First-principles data

According to ωB97M-V/SMD//B3LYP-D4, the aqueous-phase hydrolysis of the Al-N linkage by water in the Al(OH)2(H2O)-NHAl(OH)2(H2O) cluster representing AlN (hydrolysis in pure H₂O, 3 explicit waters in addition to the reactants) (remark: this method missed its lab check; includes the metal's uptake of water; the metal may hold too few waters; forms with a further bridge, which can be much lower, were left out) has a relative electronic energy of the Al–N cleavage transition state (separated reactants as zero) of -18.7 kJ/mol and a ΔEel(separated reactants → product complex) of -126.2 kJ/mol.